First-principles data

DFT-HSE06 run on RuSbTe [P21], (010) surface, ending in Sb over Ru, from the bulk band edges finished: electron affinity χ = 4.02 eV
DFT-r2SCAN run on Zn0.369Mg0.631O [Fm-3m], randomly substituted solid solution finished: ΔE_mix = -2.7 meV atom⁻¹, solid-solution interaction parameter W = -0.023 eV per shared site, calculated density = 4.87 g/cm3, deviation from Vegard's law, (V − V_Vegard)/V_Vegard = 0.1 %
DFT-r2SCAN run on intermetallic Nb4Mo3Ru (0 1 1) [Pmmm], terminated by a half-occupied layer of NbRu over NbMo finished: half the trace of the surface stress tensor (tensile positive) = 2.4 N/m
r2SCAN+rVV10 with HSE06 band edges run on CdIn2GeAs4 [I-42m], Mg on In's site, in the growth that favours it most finished: formation energy (EF = Eg/2) = 0.49 eV
DFT-r2SCAN run on Nb0.5V1.5O5 [C2/c], randomly substituted solid solution finished: ΔE_mix = 8.9 meV atom⁻¹, solid-solution interaction parameter W = 0.166 eV per shared site, calculated density = 4.48 g/cm3, deviation from Vegard's law, (V − V_Vegard)/V_Vegard = 0.8 %
DFT-HSE06 run on Si (elemental silicon), Sb substitutional (remark: further charges may be stable) finished: charge-state transition level (+/0) referenced to the VBM = 1.12 eV, charge-state transition level (+/0) under the CBM = 0.03 eV [lab value: Si (Fd-3m): defect level above the valence band = 1.07 eV (for Sb, donor); Si (diamond, Fd-3m): defect level below the conduction band = 0.039 eV (for Sb, donor)]
DFT-r2SCAN run on calcium magnesium molybdenum oxide (Ca2MgMoO6) [P21/c], (1 0 -1) surface plane, terminated by O over O and O finished: energy of occupied surface states above the valence band maximum = 1.34 eV, half the trace of the surface stress tensor (tensile positive) = 2.0 N/m
DFT-HSE06 run on calcium lanthanum gallium sulfide (CaLaGa3S7) [P21], H interstitial finished: charge-state transition level (+/-) referenced to the VBM = 2.06 eV, charge-state transition level (+/-) under the CBM = 1.27 eV
DFT-r2SCAN run on intermetallic Y6Mg5Bi (1 0 0) [Immm], terminated by Y6Mg5Bi over Y6Mg5Bi finished: surface energy per unit area = 0.99 J m-2
r2SCAN with HSE06 band edges run on CaGeSiO5 [C2/c], substitutional Sb on the Ge site finished: charge-state transition level (+/-) referenced to the VBM = 4.52 eV, charge-state transition level (+/-) under the CBM = 1.21 eV
DFT-r2SCAN run on V6GeSb (1 0 0) [Pm-3], terminated by a half-occupied layer of V over V2Ge and, on the other side, terminated by a half-occupied layer of V over V2Sb finished: average surface energy = 2.29 J m-2, directionally averaged mean tensile surface stress f = 2.8 N/m
DD-RSH-CAM run on BaY2Si2O7F2 [P-1], Cl on O's site, site 2i at 0.29 0.55 0.64 (remark: further charges may be stable) finished: charge-state transition level (+/-) referenced to the VBM = 6.54 eV, charge-state transition level (+/-) under the CBM = 2.50 eV
r2SCAN+rVV10 run on sphalerite-type cadmium(II) selenide (1 1 0), terminated by CdSe over CdSe, from the bulk band edges finished: IP = 5.97 eV [lab value: CdSe (phase not stated): ionisation energy = 6.62 eV (single crystal, (110) face, 1x1 surface)]
DFT-HSE06 run on thulium zinc sulfide (Tm2ZnS4) [Pnma], (1 1 0) surface plane, terminated by 2 S over ZnS2, from the bulk band edges (remark: 4f levels left out) finished: IP = 7.11 eV
DFT-HSE06 run on rutile-type zinc(II) fluoride, substitutional Al on the Zn site finished: charge-state transition level (+/0) referenced to the VBM = 6.04 eV, charge-state transition level (+/0) under the CBM = 0.11 eV
r2SCAN+U run on CaFe5O7 [Cmcm], (110) surface, ending in half a plane of O over half a plane of Fe, half a plane of O and 2 O finished: theoretical forbidden gap width at the crystal surface = 1.07 eV
DFT-HSE06 run on Sn0.125Ni0.875O [Fm-3m], randomly substituted solid solution finished: theoretical electronic band gap = 1.29 eV
r2SCAN+rVV10 run on Ag2FeSnSe4 [Pmn21], (010) surface, ending in 2 Se over 2 Ag finished: surface energy per unit area = 0.28 J m-2
r2SCAN with HSE06 band edges run on AgBaP3O9 [P212121], substitutional N on the O site, 4a site at (0.08, 0.4, 0.77) (remark: further charges may be stable) finished: charge-state transition level (0/-) referenced to the VBM = 2.06 eV, charge-state transition level (0/-) under the CBM = 3.07 eV
DFT-r2SCAN run on Gd2Cu2In [P4/mbm], (201) surface, ending in Cu over Gd finished: WF = 3.39 eV
r2SCAN+rVV10 with HSE06 band edges run on 1T-stannic selenide, substitutional Ni on the Sn site, in the growth limit that most favours this defect finished: formation energy at the VBM for charge state +2 = 0.24 eV, formation energy at the VBM for charge state +1 = 0.40 eV, formation energy at the VBM for charge state 0 = 0.61 eV, formation energy at the VBM for charge state -1 = 1.77 eV
r2SCAN with HSE06 band edges run on zinc-blende beryllium selenide, substitutional vanadium on the Be site, in the growth limit that most favours this defect finished: formation energy (EF = Eg/2) = 1.87 eV
r2SCAN with HSE06 band edges run on BaSi7N10 [Pc], Si on the N site, 2a site at (0.22, 0.16, 0.34) (remark: further charges may be stable) finished: unpaired electron number in the q = +3 state = 0.00, unpaired electron number in the q = +2 state = 1, unpaired electron number in the q = +1 state = 0.00, unpaired electron number in the q = 0 state = 1, unpaired electron number in the q = -1 state = 0.00
DFT-r2SCAN run on FeB (iron monoboride) [Cmcm], neutral vacant Fe site, Fe-rich growth conditions finished: formation energy = 1.82 eV